Simulation summary

At the DFT (r2SCAN) level, Cs2SeTeS [Cc] shows an electron band mass of 0.56 m0.
According to LAK, ordered Sn0.75Si0.25O2 [P-4m2] has an electron band mass of 0.41 m0.